RbICl₄ (space group I4/mcm) / r2SCAN+rVV10 / theoretical minimum direct band gap with spin-orbit coupling: 2.57 eV
C₄H₆B₁₂Cs₂I₁₂N₂ (space group C2/m) / r2SCAN+rVV10 / theoretical minimum direct band gap with spin-orbit coupling: 2.25 eV
HgGe₂S₄ (space group I4/m) / r2SCAN+rVV10 / theoretical minimum direct band gap with spin-orbit coupling: 1.52 eV
Tl₂PdI₂Cl₂ (space group Pmm2) / r2SCAN+rVV10 / theoretical minimum direct band gap with spin-orbit coupling: 0.90 eV
Cs₂SeI₆ (space group Fm3̄m) / r2SCAN+rVV10 / theoretical minimum direct band gap with spin-orbit coupling: 0.95 eV
MgAl2SnO6 (space group R3) / r2SCAN meta-GGA / theoretical minimum direct band gap with spin-orbit coupling: 4.19 eV
HfTeSe₄ (space group C2/m) / r2SCAN+rVV10 / theoretical minimum direct band gap with spin-orbit coupling: 0.64 eV
Li₂ScReN₄ (space group I2₁2₁2₁) / r2SCAN meta-GGA / theoretical minimum direct band gap with spin-orbit coupling: 2.60 eV